## SnSi2S6 (space group C2/c, no. 15)
r²SCAN+rVV10 results
cell volume per atom: 23 A^3/atom